Crystal; Space group; System; Theory; Remark; Result
KI2; C2/m; -; MACE-MPA-0 (machine-learned potential); -; cell volume per atom 54 A^3/atom
PtPdIn; C2/m; neutral Pt-on-Pd antisite, 36-atom cell, from the pure elements; mBEEF; doubtful: it includes the strain energy of another functional's geometry; defect formation enthalpy ΔHf 0.2 eV
3R-ScCuO2; -; substitutional rhodium impurity at the copper site (Rh_Cu), site fraction 1/13; r2SCAN+D3(BJ)-ATM; doubtful; "total spin magnetic moment of the cell 0.000 Bohr magnetons; maximum local spin moment 0.000 Bohr magnetons"
PtPd2Cu; Cmcm; -; DFT-PBEsol; -; cell volume per atom 14 A^3/atom